Within harmonic transition-state theory on rev-vdW-DF2, MoOCl3* → MoOCl2* + Cl* on Mo(110) already carrying 10.7 × 10¹⁴ NH/cm² (1.12 nm² surface supercell) (remark: this method missed its lab check on clean surfaces' barriers; the layer rearranges into a higher form than its reference, and a lower one may exist; it may split as it lands; may be too fast, as any rise to the separated fragments isn't counted) is found to have a log10(k1/s⁻¹), forward step, T = 200 °C of 9.0, a log10(k1/s⁻¹), forward step, T = 300 °C of 9.6 and a log10(k1/s⁻¹), forward step, T = 400 °C of 10.0. the dissociation of adsorbed Al(CH3)3 into adsorbed Al(CH3)2 and adsorbed CH3 on Rh(111) bearing 1.9 acetylacetonate ligands per nm² (1.57 nm² cell, acac: acetylacetonate) was studied in harmonic transition-state theory on optB88-vdW//rev-vdW-DF2 (remark: the same calculation in rev-vdW-DF2 missed its lab check on clean surfaces' barriers; an adsorbed state may be short-lived; may be too fast, as any rise to the separated fragments isn't counted), where its log10(k1/s⁻¹), forward step, T = 200 °C equals 12.2, its log10(k1/s⁻¹), forward step, T = 300 °C equals 12.3 and its log10(k1/s⁻¹), forward step, T = 400 °C equals 12.3. the step HCOOH* → HCO* + OH* on the (10-15) surface of ruthenium precovered with 1.8 PhEt per nm² (1.69 nm² cell, PhEt: ethylbenzene) was studied in harmonic transition-state theory on optB88-vdW//rev-vdW-DF2 (remark: the same calculation in rev-vdW-DF2 missed its lab check on clean surfaces' barriers; an adsorbed state may be short-lived), where its log10(k1/s⁻¹), forward step, T = 200 °C equals 10.3, its log10(k1/s⁻¹), forward step, T = 300 °C equals 10.7 and its log10(k1/s⁻¹), forward step, T = 400 °C equals 10.9. Within harmonic transition-state theory on RPBE//rev-vdW-DF2, the reaction IrCp(CO)2* → Ir(cyclo[CCHCHCHCH])(CO)2* + H* on Ir(111) precovered with 5.0 O per nm² (1.61 nm² surface supercell) (remark: an adsorbate's ring lies on the surface, and has nearly left its metal; may be too fast, as any rise to the separated fragments isn't counted) is found to have a log10(k1/s⁻¹), forward step, T = 200 °C of 8.7, a log10(k1/s⁻¹), forward step, T = 300 °C of 9.6 and a log10(k1/s⁻¹), forward step, T = 400 °C of 10.2.